Simulation summary

SevenNet-0 (machine-learned potential) gives Sc3Au2Pt (P4/mmm) (remark: without LO-TO splitting) a highest-frequency Γ mode without LO–TO splitting of 152 cm⁻¹.

PET-OMAD-S+D3(BJ) (machine-learned potential) gives HgMgSe2 (Pmc21) (+3.6% biaxial strain in the (001) plane, other dimensions held) (remark: without LO-TO splitting) a highest-frequency Γ mode without LO–TO splitting of 258 cm⁻¹.

PET-OMAD-S (machine-learned potential) predicts that Ti6PtAl2 (P-62m) (remark: without LO-TO splitting) has a highest-frequency Γ mode without LO–TO splitting of 362 cm⁻¹.

DFT (LDA) gives InAl2As2Bi (Pm) (remark: without LO-TO splitting) a highest-frequency Γ mode without LO–TO splitting of 351 cm⁻¹.

DFT-PBEsol gives BeZn2O3 (Imm2) (remark: without LO-TO splitting) a highest-frequency Γ mode without LO–TO splitting of 738 cm⁻¹.

DFT-PBEsol predicts that LaYO3 (lanthanum yttriate) (P-3m1) (under uniaxial strain of -1% in the [0001] direction) (remark: without LO-TO splitting) has a highest-frequency Γ mode without LO–TO splitting of 549 cm⁻¹.

DFT-r2SCAN gives La2YScO6 (P1) (remark: without LO-TO splitting) a highest-frequency Γ mode without LO–TO splitting of 592 cm⁻¹.

DFT-r2SCAN predicts that ordered CuIn0.5Ga0.5Te2 (I-4) (+2.25% equibiaxial strain in (110)) (remark: without LO-TO splitting) has a highest-frequency Γ mode without LO–TO splitting of 189 cm⁻¹.

PET-OMat-S+D3(BJ) (machine-learned potential) predicts that Cd3Mn2SeTe4 (I-4m2) (remark: not the ground state; without LO-TO splitting) has a highest-frequency Γ mode without LO–TO splitting of 210 cm⁻¹.

DFT-PBEsol gives HgPb3Se3Te (R3m) (at 8 GPa) (remark: without LO-TO splitting) a highest-frequency Γ mode without LO–TO splitting of 162 cm⁻¹.

DFT-HSE06 predicts that AlGeTe2 (R-3m) (on the lattice of InGeTe2) (remark: without LO-TO splitting) has a highest-frequency Γ mode without LO–TO splitting of 208 cm⁻¹.

DFT-PBEsol gives Pd2Ga3 (P-3m1) (remark: without LO-TO splitting) a highest-frequency Γ mode without LO–TO splitting of 222 cm⁻¹.

r2SCAN+rVV10 gives ordered Hf0.5Ti0.5SeTe (P3m1) (-2% equibiaxial strain in (0001)) (remark: without LO-TO splitting) a highest-frequency Γ mode without LO–TO splitting of 298 cm⁻¹.

DFT (LDA) gives Au3TaSe4 (P-43m) (remark: without LO-TO splitting) a highest-frequency Γ mode without LO–TO splitting of 237 cm⁻¹.

PET-MAD-S 1.6 (machine-learned potential) predicts that IrCu8 (I4/mmm) (uniaxial [110] strain of +1.5%, laterally clamped) (remark: without LO-TO splitting) has a highest-frequency Γ mode without LO–TO splitting of 223 cm⁻¹.

r2SCAN+D3(BJ) gives In3Te4 (R-3m) (under uniaxial strain of +0.75% in the [1-100] direction) (remark: without LO-TO splitting) a highest-frequency Γ mode without LO–TO splitting of 158 cm⁻¹.

DFT-PBEsol predicts that Li2AlRhO4 (P2/m) (remark: without LO-TO splitting) has a highest-frequency Γ mode without LO–TO splitting of 620 cm⁻¹.

DFT-PBEsol gives WO2 (tungsten(IV) oxide) (Fm-3m) (+1% equibiaxial strain in (001)) (remark: without LO-TO splitting) a highest-frequency Γ mode without LO–TO splitting of 579 cm⁻¹.

PET-OMat-S (machine-learned potential) gives La3AuN3 (P4/mmm) (remark: without LO-TO splitting) a highest-frequency Γ mode without LO–TO splitting of 559 cm⁻¹.

DFT-r2SCAN predicts that Cu2Si (Fm-3m) (remark: without LO-TO splitting) has a highest-frequency Γ mode without LO–TO splitting of 335 cm⁻¹.

PET-OMat-S (machine-learned potential) predicts that ordered Zn0.625Hg0.375S (P3m1) (remark: without LO-TO splitting) has a highest-frequency Γ mode without LO–TO splitting of 320 cm⁻¹.

DFT-PBEsol predicts that ScTiCuGa (P4mm) (remark: without LO-TO splitting) has a highest-frequency Γ mode without LO–TO splitting of 249 cm⁻¹.

DFT-PBEsol predicts that In4GaNSb4 (R3m) (remark: without LO-TO splitting) has a highest-frequency Γ mode without LO–TO splitting of 497 cm⁻¹.

DFT-r2SCAN gives Ca4TeSeF4 (Cmmm) (+3% biaxial strain in the (001) plane, other dimensions held) (remark: without LO-TO splitting) a highest-frequency Γ mode without LO–TO splitting of 357 cm⁻¹.

DFT-r2SCAN predicts that HfMoSn2S8 (C2/m) (+1.5% biaxial strain in the (010) plane, other dimensions held) (remark: without LO-TO splitting) has a highest-frequency Γ mode without LO–TO splitting of 336 cm⁻¹.

SevenNet-l3i5 (machine-learned potential) gives MgNb2O5 (Cmcm) (remark: without LO-TO splitting) a highest-frequency Γ mode without LO–TO splitting of 747 cm⁻¹.

HSE06+D3 gives γ-InSe (R3m) (+4.5% shear strain between [1-100] and [0001]) (remark: without LO-TO splitting) a highest-frequency Γ mode without LO–TO splitting of 230 cm⁻¹. Experimentally, unstrained InSe (γ (3R), R3m) has a highest zone-centre phonon of 225 cm⁻¹ (single crystal, A1 nonpolar mode, Raman scattering).

r2SCAN+D4 predicts that Sr2SiF8 (C2/m) (remark: without LO-TO splitting) has a highest-frequency Γ mode without LO–TO splitting of 814 cm⁻¹.

MACE-MPA-0 (machine-learned potential) gives LiYNiSi (F-43m) (in the LiYPdSi lattice) (remark: without LO-TO splitting) a highest-frequency Γ mode without LO–TO splitting of 396 cm⁻¹.

DFT-PBEsol gives CsCl-type LuPd (Pm-3m) (remark: without LO-TO splitting) a highest-frequency Γ mode without LO–TO splitting of 116 cm⁻¹.

DFT-PBEsol gives AlPN2 (P-4m2) (remark: without LO-TO splitting) a highest-frequency Γ mode without LO–TO splitting of 599 cm⁻¹.

DFT-PBEsol predicts that ordered In0.25Al0.75P0.25Sb0.75 (R3m) (remark: without LO-TO splitting) has a highest-frequency Γ mode without LO–TO splitting of 358 cm⁻¹.